crystal; case; functional; remark; substitution energy relative to bulk Al and bulk Ti [eV]
amorphous Ti₃₈B₂₅N₃₇ with one Ti atom replaced by Al; mean over sites; RPBE on r2SCAN geometries; "not checked against measurements; a learned potential made the glass"; 1.59